| Compound | Symmetry | Theory | Result |
|---|---|---|---|
| Co₄NiZr₅(001) surface | No. 123 | r2SCAN meta-GGA | adsorption energy of H by r2SCAN -0.83 eV; adsorption energy of O by r2SCAN -3.21 eV; adsorption energy of H less that of O by r2SCAN 2.38 eV |
| ReSeS | P-1 | r2SCAN+rVV10 | bulk modulus 56 GPa |
| O3-NaO₂Sc | - | r2SCAN meta-GGA | electronic permittivity by r2SCAN 3.56 |
| Ga35AlSe36 | P3m1 | HSE06+D3 | magnetic moment 0.0 μB per atom |